DFT results

Calculations on the (10-10) surface of Sn3SSe2 [P-3m1] (10.8 Å film) with LAK yield a VBM depth below vacuum of 4.42 eV.
With LDA, we obtain for a neutral Bi-on-Sb antisite defect (Bi_Sb) in a sheet of Bi4 Sb2 Te9 (30-atom cell, from the pure elements) (remark: doubtful: it includes the strain energy of another functional's geometry) a formation energy of -0.23 eV.
With GGA-PBEsol, we obtain for the (110) surface of diamond-cubic Ge [Fd-3m] (4.0 Å film, hydrogen-capped) a surface formation energy with respect to the bulk and H2 molecules of 0.349 J/m^2.
With GGA-PBEsol, we obtain for tetragonal Cs1 H1 K2 Te1 [No. 123] a highest Γ-point phonon frequency of the simulation cell of 890.1 cm⁻¹.